[DFT (r2SCAN)] Au2RuMoO6 [P3]: ΔHf = -1.14 eV/atom
[r2SCAN+rVV10] ScS2 [Immm]: ΔHf = -1.75 eV/atom
[DFT (r2SCAN)] Ca3NbO5 [C2/m]: ΔHf = -3.04 eV/atom
[DFT (r2SCAN)] V2RuAu [I4/mmm]: ΔHf = -0.13 eV/atom